Simulation summary

Q: What does r2SCAN meta-GGA give for Ti$_{2}$Pd$_{8}$Sb (space group C2/m, monoclinic)?
A: The optical reflectivity R at 450 nm is 57 %, the optical reflectivity R at 550 nm is 57 %, the optical reflectivity R at 633 nm is 56 % and the optical reflectivity R at 650 nm is 56 %.

Q: What does r2SCAN meta-GGA give for Pd$_{5}$AlP (space group P4/mmm, tetragonal)?
A: The optical reflectivity R at 450 nm is 62 %, the optical reflectivity R at 550 nm is 65 %, the optical reflectivity R at 633 nm is 62 % and the optical reflectivity R at 650 nm is 62 %.

Task: estimate the r2SCAN meta-GGA result for YNi5P3 (space group Cmcm).
Answer: optical reflectivity R at 450 nm 42 %, optical reflectivity R at 550 nm 52 %, optical reflectivity R at 633 nm 52 % and optical reflectivity R at 650 nm 52 %

Q: What does r2SCAN meta-GGA give for Pd$_{8}$CuAl$_{2}$ (space group C2/m, monoclinic)?
A: The optical reflectivity R at 450 nm is 55 %, the optical reflectivity R at 550 nm is 59 %, the optical reflectivity R at 633 nm is 63 % and the optical reflectivity R at 650 nm is 63 %.

Q: What does r2SCAN meta-GGA give for Zr$_{4}$NiIr (space group I422, tetragonal)?
A: The optical reflectivity R at 450 nm is 55 %, the optical reflectivity R at 550 nm is 59 %, the optical reflectivity R at 633 nm is 60 % and the optical reflectivity R at 650 nm is 60 %.

Task: estimate the r2SCAN meta-GGA result for RhIrAl$_{2}$ (space group P4/mmm, tetragonal).
Answer: optical reflectivity R at 450 nm 40 %, optical reflectivity R at 550 nm 44 %, optical reflectivity R at 633 nm 48 % and optical reflectivity R at 650 nm 48 %

Task: estimate the r2SCAN meta-GGA result for Cr$_{2}$MnFe (space group F$\bar{4}$3m, cubic).
Answer: optical reflectivity R at 450 nm 56 %, optical reflectivity R at 550 nm 53 %, optical reflectivity R at 633 nm 51 % and optical reflectivity R at 650 nm 51 %

Q: What does r2SCAN meta-GGA give for Ca2IrZn (space group Amm2)?
A: The optical reflectivity R at 450 nm is 48 %, the optical reflectivity R at 550 nm is 52 %, the optical reflectivity R at 633 nm is 54 % and the optical reflectivity R at 650 nm is 55 %.

Q: What does r2SCAN meta-GGA give for Ba$_{2}$LaRh$_{9}$ (space group R$\bar{3}$m, rhombohedral)?
A: The optical reflectivity R at 450 nm is 55 %, the optical reflectivity R at 550 nm is 61 %, the optical reflectivity R at 633 nm is 62 % and the optical reflectivity R at 650 nm is 63 %.

Task: estimate the r2SCAN meta-GGA result for CaPdPtGa$_{2}$ (space group I$\bar{4}$m2, tetragonal).
Answer: optical reflectivity R at 450 nm 54 %, optical reflectivity R at 550 nm 67 %, optical reflectivity R at 633 nm 70 % and optical reflectivity R at 650 nm 71 %

Task: estimate the r2SCAN meta-GGA result for RhPd$_{6}$Cu (space group P4/mmm, tetragonal).
Answer: optical reflectivity R at 450 nm 67 %, optical reflectivity R at 550 nm 71 %, optical reflectivity R at 633 nm 73 % and optical reflectivity R at 650 nm 73 %

Q: What does r2SCAN meta-GGA give for CaIn (space group I4/mmm, tetragonal)?
A: The optical reflectivity R at 450 nm is 56 %, the optical reflectivity R at 550 nm is 58 %, the optical reflectivity R at 633 nm is 62 % and the optical reflectivity R at 650 nm is 62 %.

Q: What does r2SCAN meta-GGA give for CaScZn$_{10}$ (space group Pmmm, orthorhombic)?
A: The optical reflectivity R at 450 nm is 59 %, the optical reflectivity R at 550 nm is 55 %, the optical reflectivity R at 633 nm is 55 % and the optical reflectivity R at 650 nm is 54 %.

Task: estimate the r2SCAN meta-GGA result for K2LuIrO6 (space group Fm-3m).
Answer: optical reflectivity R at 450 nm 47 %, optical reflectivity R at 550 nm 39 %, optical reflectivity R at 633 nm 37 % and optical reflectivity R at 650 nm 38 %

Q: What does r2SCAN meta-GGA give for ScZrCSe (space group P$\bar{3}$m1, trigonal)?
A: The optical reflectivity R at 450 nm is 36 %, the optical reflectivity R at 550 nm is 36 %, the optical reflectivity R at 633 nm is 37 % and the optical reflectivity R at 650 nm is 36 %.

Q: What does r2SCAN meta-GGA give for Ti$_{2}$VRh$_{5}$ (space group Pbam, orthorhombic)?
A: The optical reflectivity R at 450 nm is 61 %, the optical reflectivity R at 550 nm is 57 %, the optical reflectivity R at 633 nm is 58 % and the optical reflectivity R at 650 nm is 58 %.